DFT results

According to vdW-DF3-opt2, a (1 0 0)-oriented CaNiRuGe2 surface (space group I-4m2) (4.0-Å-thick slab) has a WF of 4.50 eV.
At the GGA-PBEsol level, a (1 0 0)-oriented CaScSb surface (space group I4/mmm) (6.7-Å-thick slab) shows a WF of 3.32 eV.
At the r²SCAN level, a (1 0 0)-oriented HfFeGe surface (space group I4/mmm) (7.5-Å-thick slab) (remark: doubtful) shows a WF of 4.46 eV.
According to r2SCAN+rVV10, the (001) surface of Zr2NbCN2 (space group I4/mmm) (13.7 Å film) has a WF of 2.39 eV.
According to HSE, Sb_Se (site 1 of 2) in a sheet of ordered GeS0.25Se0.5Te0.25 (1/8 substitution) has a WF of 4.17 eV.
According to HSE, a (11-20)-oriented HfTaSi2C4 surface (space group P3m1) (8.1-Å-thick slab) has a WF of 3.35 eV.
At the GGA-PBEsol level, a (0 0 1)-oriented Ag3Al surface (space group C2/c) (9.4-Å-thick slab) shows a WF of 4.64 eV.
At the r²SCAN level, a (1 1 0)-oriented W2MoGe2Si4 surface (space group I4mm) (9.1-Å-thick slab) shows a WF of 4.25 eV.
According to r2SCAN+rVV10, a (0 0 1)-oriented Hf2CrN3 surface (space group I4/mmm) (13.1-Å-thick slab) has a WF of 2.22 eV.
At the r²SCAN level, a (10-10)-oriented delafossite CuGaO2 surface (5.1-Å-thick slab) (remark: doubtful) shows a WF of 5.05 eV.
According to r²SCAN, a (10-10)-oriented Nb6CN2 surface (space group P-31m) (13.8-Å-thick slab) has a WF of 3.58 eV.
At the GGA-PBEsol level, a (1 0 1)-oriented La4YGa5 surface (space group P4/mmm) (14.4-Å-thick slab) shows a WF of 3.32 eV.
At the GGA-PBEsol level, a (1 1 0)-oriented MgZr2Ir3 surface (space group P4/mmm) (9.3-Å-thick slab) shows a WF of 4.34 eV.
According to r²SCAN, a (1 0 0)-oriented ScAgGa surface (space group Immm) (6.7-Å-thick slab) has a WF of 4.25 eV.
At the mTASK level, a (1 1 0)-oriented AuAgCu2 surface (space group Pmmm) (8.8-Å-thick slab) shows a WF of 4.35 eV.
According to GGA-PBEsol, a (1 1 0)-oriented VIr3In2 surface (space group P4/mmm) (4.1-Å-thick slab) has a WF of 4.55 eV.
According to r²SCAN, the (100) surface of ZrCoPt2 (space group I4/mmm) (5.8 Å film) has a WF of 4.41 eV.
According to HSE, a (1 1 0)-oriented Nb5Mo3 surface (space group P4/mmm) (6.8-Å-thick slab) has a WF of 4.61 eV.
At the GGA-PBEsol level, a (1 0 0)-oriented UBiTe surface (space group P4/nmm) (10.9-Å-thick slab) shows a WF of 3.93 eV.
According to r2SCAN+D3(BJ), a (1 0 0)-oriented orthorhombic CaVO3 surface (space group Pnma) (5.3-Å-thick slab) (remark: doubtful) has a WF of 2.65 eV.
At the GGA-PBEsol level, the (001) surface of MgY2S3 (space group I4/mmm) (8.2 Å film) (remark: doubtful) shows a WF of 2.01 eV.
At the HSE level, a (1 0 1)-oriented Ti4CoGe3 surface (space group I4/mcm) (6.6-Å-thick slab) shows a WF of 3.86 eV.
At the r²SCAN level, a (10-10)-oriented ordered Ta0.5Nb0.5N surface (space group P-62m) (10.3-Å-thick slab) shows a WF of 4.37 eV.
At the HSEsol level, a (1 1 0)-oriented RuCo4Al5 surface (space group P4/mmm) (8.1-Å-thick slab) shows a WF of 4.82 eV.